PET-OMat-S (machine-learned potential) predicts that tetragonal Ta3Nb4 (I4/mmm, #139) has a bulk modulus of 176 GPa.
r²SCAN predicts that Rb2Ca2PAs (P4mm) has a CBM effective mass of 0.27 m0.
PET-OMAD-S (machine-learned potential) gives trigonal Ti3Mo2Si3C8 (P3m1, #156) a G_VRH of 65.65 GPa, an E_Hill of 176.5 GPa, a C11 of 300.1 GPa, a C12 of 124.2 GPa, a C13 of 122.8 GPa and a C33 of 366.9 GPa.
HSE12s predicts that orthorhombic TaMo3 (Immm, #71) has a cell volume per atom of 15.9 Å³/atom.
rVV10 predicts that trigonal Zr4S2Se5Te (P3m1, #156) has a wavenumber of the lowest-lying optical phonon at the Brillouin zone centre (negative if imaginary) of 17.21 cm^-1.
PET-OMat-S (machine-learned potential) predicts that orthorhombic CsLiI2 (Immm, #71) has a formation enthalpy of -1.50 eV atom⁻¹.
HSE06 gives In3Ir2Ag (P4/mmm) an average DOS within approximately ±0.2 eV of the Fermi level of 0.282 states/eV per atom.
rev-vdW-DF2 gives TaNbW3 (I4mm) an average DOS within approximately ±0.2 eV of the Fermi level of 0.505 states/eV per atom.
LDA gives monoclinic Sr2CaSnTe2Se2 (P2/m, #10) a calculated band-gap energy of 1.63 eV.
HSE06 gives monoclinic FrAu2CuSe2 (C2/m, #12) (uniaxial strain ε = -2% along [010]) a calculated band-gap energy of 2.16 eV.
optPBE-vdW predicts that K (Im-3m) has a calculated band-gap energy of 0.00 eV. As measured, K (Im-3m) has a band gap of 0 eV (bcc, a metal, no gap).
GGA-PBEsol gives triclinic LiCuInAlTe2S2 (P1, #1) (remark: doubtful) an average ε_∞ of 8.083 and an orientationally averaged refractive index in the long-wavelength limit of 2.843.
r2SCANh predicts that AuCu2PSe4 (I-42m) (on the lattice of AgCu2PSe4) has a calculated band-gap energy of 0.70 eV.
r²SCAN gives WTi3C4 (Pmm2) a density of 7.277 g/cc, an average nearest-neighbor distance of 2.168 Å, a lattice parameter a of 2.745 Å, a lattice parameter b of 6.008 Å, a lattice parameter c of 5.195 Å and a mean bond length between the Ti site and its 6 nearest neighbours of 2.231 Å.
GGA-PBEsol gives Mg3CdO4 (Cmmm) a G_VRH of 92.06 GPa, an E_Hill of 230.3 GPa, a Hill-averaged Poisson ratio of 0.251, a longitudinal wave velocity of the polycrystalline aggregate of 7.452 km/s and a polycrystalline shear wave velocity of 4.296 km/s.
PET-OMAD-S (machine-learned potential) gives Cu2Ti4SbP5 (Fmm2) a formation enthalpy of -0.62 eV atom⁻¹.